* Ag5Sr [F-43m]: SCAN DOS near EF (about ±0.4 eV) 0.407 states/eV per atom
* MnCo2Ge [Fm-3m], Sb substituting for Mn, 1 in 8: PBEsol DOS near EF (about ±0.4 eV) 0.421 states/eV per atom, spin polarization P close to the Fermi level 41.78 %, net magnetic moment of the simulation cell (spin only) 38 μB, largest local magnetic moment (spin contribution) 3.127 μB
* Ga2Pt2Rh [P-3m1], neutral Ga antisite on the Pt site (GaPt), 45 atoms per supercell: r2SCAN+SOC DOS near EF (about ±0.4 eV) 0.240 states/eV per atom
* Ni8Co4Y [C2/m], neutral Co antisite on the Ni site (CoNi) (10-fold site), 26 atoms per supercell: r2SCAN DOS near EF (about ±0.4 eV) 0.956 states/eV per atom, spin polarization P close to the Fermi level -66.77 %, net magnetic moment of the simulation cell (spin only) 23.54 μB, largest local magnetic moment (spin contribution) 1.746 μB